First-principles data

At the r2SCAN meta-GGA level, Cu1 La2 (space group I4/mmm) shows a zz component of the La electric-field-gradient tensor in its principal axis system of 3.69 ×10²¹ V/m², a ηQ(La) of 0.00, a magnitude of the La quadrupole coupling constant of 18.4 MHz, a highest NQR transition frequency for La of 3.94 MHz, a zz component of the Cu electric-field-gradient tensor in its principal axis system of -1.29 ×10²¹ V/m² and a ηQ(Cu) of 0.00.
At the r2SCAN meta-GGA level, Sr3Au6Sn2Si (space group P-3m1) shows a zz component of the Au electric-field-gradient tensor in its principal axis system of -31.0 ×10²¹ V/m², a ηQ(Au) of 0.20, a magnitude of the Au quadrupole coupling constant of 410 MHz and a highest NQR transition frequency for Au of 206 MHz.
At the r2SCAN meta-GGA level, SrCa2Ga2 (space group C2/m) shows a zz component of the Sr electric-field-gradient tensor in its principal axis system of 6.22 ×10²¹ V/m², a ηQ(Sr) of 0.47, a magnitude of the Sr quadrupole coupling constant of 45.9 MHz, a highest NQR transition frequency for Sr of 7.51 MHz, a zz component of the Ca electric-field-gradient tensor in its principal axis system of 3.51 ×10²¹ V/m² and a ηQ(Ca) of 0.38.
At the r2SCAN meta-GGA level, Cs2OsF6 (space group I4/mmm) shows a zz component of the Os electric-field-gradient tensor in its principal axis system of 37.7 ×10²¹ V/m² and a ηQ(Os) of 0.00.